First-principles data

FeGa2S4 [No. 164], opposite spins on successive (10-10) layers / rev-vdW-DF2 (remark: doubtful: the cells may differ in a second way, such as a distortion that only some of them made, so their differences needn't come from the stated change) / E − E_FM (reference started ferromagnetic): -30.77 meV per Fe atom
RaSrCaFeS6 [No. 216], nonmagnetic calculation / DFT (r2SCAN) (remark: doubtful: it includes the strain energy of another functional's geometry) / E − E_FM (reference started ferromagnetic): 1213 meV per Fe atom
Fe2Pt5Zn [No. 139], nonmagnetic calculation / WC (remark: doubtful: it includes the strain energy of another functional's geometry) / E − E_FM (reference started ferromagnetic): 546.3 meV per Fe atom
Ta3Nb4Fe [No. 123], nonmagnetic calculation / DFT (r2SCAN) (remark: doubtful: it includes the strain energy of another functional's geometry) / E − E_FM (reference started ferromagnetic): 315.9 meV per Fe atom